DFT results

We ran RPBE on a 2-atom Ta cluster on Ru(0001), with a quarter layer of O in hcp hollows (2×2) (lowest form found, including any reaction with the surface) (remark: the same calculation in r2SCAN+rVV10 missed its lab check; it reacts with the surface, and a lower structure may well be missing) and found that its energy released per atom when isolated adatoms aggregate into the cluster (positive if exothermic) is 1.02 eV, its excess energy per atom relative to the bulk metal is -1.64 eV and its binding energy per atom relative to free atoms (positive = bound) is 9.12 eV.
When the step c-[C(CH2CH3)CH2CH2CH2CH](ad) → c-[C(CH2CH3)CH2CH2CHCH](ad) + H(ad) on the Si-terminated (011) facet of IrSi (b < a < c) is calculated with r²SCAN+rVV10//rev-vdW-DF2 (remark: not checked against measurements), the surface reaction energy ΔE, each adsorbate in its own cell is -0.51 eV.
When gaseous SiH2(NMe2)2 (name: bis(dimethylamino)silane) is calculated with ωB97X-D3(BJ), the zero-point energy is 5.003 eV.
We ran a collision-limit estimate on PBE0-D3(BJ) on the gas-phase reaction SeMe(OEt) → SeMe + OEt (remark: not checked against measurements) and found that its upper bound on log10(k∞/s⁻¹) at 200 °C is -4.1, its upper bound on log10(k∞/s⁻¹) at 300 °C is -0.1 and its upper bound on log10(k∞/s⁻¹) at 400 °C is 2.7.
When wurtzite AlN with Sr on 8.33% of the cation sites and Ge on 8.33% of the cation sites (stress-free, one quasi-random Al40Sr4Ge4N48 cell) is calculated with hybrid DFT (HSE06) (remark: not checked against measurements), the cell parameter a is 3.172 angstrom and the cell length c is 5.095 angstrom.
When an O atom (bonded to 1 In and 2 Ga; 3.33 Å from the defect) at interstitial H (charge -1; as a hydroxyl; nearest metals Ga at 2.5 Å, In at 2.6 Å, Ga at 2.8 Å, In at 3.2 Å and In at 3.3 Å) in amorphous oxide of In and Ga in the atomic ratio 1:1 is calculated with HSE06 on r²SCAN geometries (remark: such values missed their lab check; a learned potential made the glass; metals trap two of the electrons, and in HSE06 such forms are almost never as stable as charge +1), the ¹⁷O NMR quadrupolar coupling parameter C_Q is 4.61 MHz.
We ran DFT (r2SCAN) on an interstitial O atom in a stack of amorphous HfO2 between two W(110) electrodes, with 6.2 excess O atoms per nm² (distance 8.5 Å to the electrode's outermost atomic plane, interface 1, in the a-HfO2 layer, 8.8×10¹³ cm⁻²) (remark: one site in one model) and found that its charge state at the electrode Fermi level is -2 e, its change in the electrode's Bader electron count caused by the defect is -0.77, its Bader charge on O is -1.34 e and its minimum bond length at the O atom (O–Hf bond) is 2.07 angstrom.
When a Co_i center in monoclinic HfO2 (q = 0, S = 1/2, approximately C1 symmetry) is calculated with DD-PBE0 on HSE06 geometries, the net unpaired spin on all cobalt atoms combined is 1.40 electrons, the net unpaired spin on all hafnium atoms combined is -0.30 electrons and the net unpaired spin on all oxygen atoms combined is -0.10 electrons.
When a N_O center in rhombohedral AlLaO3 (lowest-energy configuration for each charge state) is calculated with DD-r²SCAN (remark: rough, as the host's stress is far from linear; not checked against measurements), the lowest principal value of the defect elastic dipole, q = -1, Fermi energy at the valence-band maximum (expansion positive) is 1.8 eV, the intermediate principal value of the elastic dipole tensor (positive = expansive) for charge state -1, Fermi level at the VBM is 2.7 eV and the maximum principal elastic dipole, charge -1, E_F − E_VBM = 0 (positive for expansion) is 7.3 eV.
When P on W's site at the 1/2⟨111⟩ edge dislocation in W in Im-3m (Burgers vector 1/2⟨111⟩, line along ⟨112⟩, glide plane (110), one defect per 7.7 Å of line) is calculated with DFT (PBEsol), the shortest interatomic distance to P in the bulk crystal is 2.71 angstrom and the Löwdin atomic charge on P (bulk) is -0.12 e.
We ran harmonic transition-state theory on r²SCAN+rVV10//rev-vdW-DF2 on the surface reaction Al(C2H5)3* + Ti(CH3)Cl3* → Al(C2H5)3Cl* + Ti(CH3)Cl2* on the Al-terminated γ-TiAl(110) surface (remark: the same calculation in rev-vdW-DF2 missed its lab check on barriers; the saddle is only one stage's, and another may be higher; DFT didn't follow the whole path; the slab's lower magnetic state isn't used) and found that its log10 of the forward rate constant in s⁻¹ at 200 °C, per site at unit coverages is 4.1, its log10 of the forward rate constant in s⁻¹ at 300 °C, per site at unit coverages is 6.0 and its log10 of the forward rate constant in s⁻¹ at 400 °C, per site at unit coverages is 7.3.
We ran hybrid DFT (HSE06) on a nearest-neighbor B_Si–F_i pair in α-quartz SiO2 (charge -1, spin 1/2, about C1 symmetry, nucleus: Si with 1 F at 1.64 Å and 4 O at 1.64 to 1.85 Å, 1.66 Å from the atom with the most spin) (remark: the isotropic part lacks core polarization) and found that its ²⁹Si Fermi contact term is 57.3 MHz and its axial component b of the ²⁹Si hyperfine tensor (A∥ = a + 2b) is -2.21 MHz.
When the homogeneous gas-phase protolytic reaction between GeCl4 and HCOOH producing GeCl3OCHO and HCl is calculated with transition-state theory with Eckart tunneling on CCSD(T)//ωB97X-D3(BJ) (remark: the same calculation in ωB97M-V missed its lab check on rates; its basis overbinds saddles with such heavy atoms, so the barrier is probably too low), the base-10 logarithm of the limiting high-pressure rate constant k_∞ in cm³ molecule⁻¹ s⁻¹ at 100 °C is -26.0, the base-10 logarithm of the limiting high-pressure rate constant k_∞ in cm³ molecule⁻¹ s⁻¹ at 200 °C is -23.5, the base-10 logarithm of the limiting high-pressure rate constant k_∞ in cm³ molecule⁻¹ s⁻¹ at 300 °C is -21.9 and the base-10 logarithm of the limiting high-pressure rate constant k_∞ in cm³ molecule⁻¹ s⁻¹ at 400 °C is -20.7.
When GaEt3 adsorbed on hydroxylated hexagonal La2O3(0001), with 10.0 OH per nm² (molecular adsorption, coverage 0.83 nm⁻²) is calculated with RPBE-D3//r²SCAN+rVV10 (remark: not checked against measurements; one of several forms of this termination; the surface is metastable, as it has a lower form), the adsorption energy (negative if bound) is -1.57 eV.
When the gas-phase ion-pair formation e⁻ + AlMe3(CO) → AlMe3⁻ + CO⁺ + e⁻ is calculated with ωB97M-V//ωB97X-D3(BJ) (remark: not checked against measurements; unsure, as CCSD(T) disagrees), the thermochemical threshold E_th(0 K) is 14.67 eV.
When polar orthorhombic (Pca21) Hf0.25Zr0.75O2 (stress-free, single Zr24Hf8O64 special quasirandom structure, collective polarization reversal through the Pbcm intermediate with oxygen crossing the cation planes) is calculated with r²SCAN+rVV10 (remark: this method missed its lab check; real films switch at far lower fields), the intrinsic coercive field for forward switching, from the steepest slope of the energy path is 14.6 MV/cm and the intrinsic coercive field from the maximum slope of the switching path, backward is 14.6 MV/cm.
When ion-pair production in the gas phase (e + Ru(C2H4)(CO) → C2H4⁺ + Ru(CO)⁻ + e) is calculated with PBE0-D3(BJ)//ωB97X-D3(BJ) (remark: not checked against measurements; a ground state's spin is unsure), the thermochemical threshold E_th(0 K) is 10.66 eV.
When HBr adsorbed on Cl-terminated Si(100)-(2×1) with one Cl per dimer atom (molecular adsorption, coverage 0.85 nm⁻²) is calculated with ωB97M-V//r²SCAN+rVV10 (remark: not checked against measurements), the adsorption energy (negative if bound) is -0.17 eV.
When the reaction C3H7Si* → C3H7* + Si* at a full inhibitor layer of trichloro(propyl)silane (bound by Si(nPr)Cl3 → SiC3H7* + 3 Cl*; 2.0 per nm²) on Mo(110) (clean surface) (simulation cell cross-section 1.54 nm²) is calculated with transition-state theory on rev-vdW-DF2//r²SCAN+rVV10 (remark: r2SCAN+rVV10 missed its lab check on layers' densities and losses; other bonds change too; the products may lie far above their lowest places), the log k_b (base 10, backward reaction, s⁻¹) at 250 °C is 9.0.
When the reaction 16/3 RuAl(s) + Ru(Me-amd)2(CO)2(g) → 2/3 Al2O3(s) + 4 AlN(s) + 19/3 Ru(s) + 11/2 C(s) + 9/2 CH4(g) (Me-amd: N,N'-dimethylacetamidinate) is calculated with optB88-vdW//rev-vdW-DF2 (remark: this method missed its lab check, putting depositions too far uphill), the ΔE_elec of reaction is -17.00 eV, the thermodynamic driving force as ΔG of reaction at 200 °C, each gas at 1 bar is -18.24 eV, the thermodynamic driving force as ΔG of reaction at 300 °C, each gas at 1 bar is -18.42 eV and the thermodynamic driving force as ΔG of reaction at 400 °C, each gas at 1 bar is -18.58 eV.
When one H2 molecule on free-standing monolayer 1H-WS2 with one S vacancy in the upper face is calculated with rev-vdW-DF2 on r²SCAN+rVV10 geometries (remark: r2SCAN+rVV10 missed its lab check on the few such cases measured; one such state, which may not be the lowest), the energy relative to the free gas (dissociated and chemisorbed) is -0.24 eV.
When a Ga atom (bonded to 4 O; 3.78 Å from the defect) at an O vacancy holding one H (charge -1; as H on metal; the missing O was bonded to 3 Ga; nearest metals Ga at 1.6 Å, In at 1.8 Å, Ga at 2.1 Å, Ga at 3.1 Å and Ga at 3.4 Å) in amorphous oxide of In and Ga in the atomic ratio 1:5 is calculated with DFT (r2SCAN) (remark: such values missed their lab check; a learned potential made the glass; metals trap two of the electrons, and in HSE06 such forms are almost never as stable as charge +1), the quadrupole interaction constant C_Q of the ⁷¹Ga nucleus is -16.9 MHz and the η (EFG) is 0.29.
We ran RPBE on rescaled r²SCAN geometries on a freestanding 1.91-nm-diameter nanowire oriented along the [001] direction of Al2Cu in I4/mcm, #140 (modeled as a periodic Al64Cu32 cell of 96 atoms) (remark: this method missed its lab check on elements' work functions) and found that its work function is 4.24 eV.
We ran r²SCAN + transition-state theory with a kT/h prefactor on an O vacancy near the interface of amorphous Al2O3 on β-Ga2O3(-201) (1.1 Å into the β-Ga2O3 from interface 1, total charge 0, reaction: the O vacancy + H2 → 2 H on its cations) (remark: one path at one site in one model; not checked against measurements) and found that its base-10 logarithm of the zero-point-corrected forward rate in s⁻¹ at 125 °C is 10.9, its base-10 logarithm of the zero-point-corrected forward rate in s⁻¹ at 400 °C is 12.0, its zero-point-corrected log10 of the reverse reaction rate in s⁻¹ at 125 °C is -4.0 and its zero-point-corrected log10 of the reverse reaction rate in s⁻¹ at 400 °C is 3.1.